1. tetragonal Ta<sub>3</sub>Ru<sub>4</sub>Ti in I4/mmm: PET-OMat-S (machine-learned potential) Hill shear modulus 74.39 GPa, Young's modulus (Voigt–Reuss–Hill average) 202.0 GPa, elastic modulus C<sub>11</sub> 340.2 GPa, elastic modulus C<sub>12</sub> 195.5 GPa, elastic modulus C<sub>13</sub> 191.8 GPa, elastic modulus C<sub>33</sub> 297.1 GPa